First-principles data

- intermetallic AgCu5Sn2 in Amm2: PBEsol bulk modulus 121 GPa
- CuBiZrS4 in Imma: PBEsol volume 21.6 Å³ per atom
- YAgSn2S4 (yttrium silver tin sulfide) in P2/m: PBEsol lowest optical phonon at the zone centre (negative if imaginary) -28.69 cm⁻¹
- ZrPt2S2Se4 in P3m1, +3% shear strain between [11-20] and [1-100]: rVV10 (remark: without LO-TO splitting) highest zone-center phonon 299 cm⁻¹